Simulation summary

compound  space group  case  functional  remark  result
MoO3  -  sheet  r2SCAN  doubtful  lattice constant b 3.891 Å; mean distance to the nearest neighbour 1.758 Å
Sn8CuAu  C222, orthorhombic  -1% axial strain in the [010] direction  PBE  -  lattice constant b 11.61 Å
NaLiC2  Imm2  -  PBE  -  lattice constant b 5.097 Å; lattice constant c 5.974 Å; density 1.456 g/cm³; mean distance to the nearest neighbour 1.826 Å
AlB3N4  Imm2  -  PBE+D3(BJ)  doubtful  lattice constant b 13.25 Å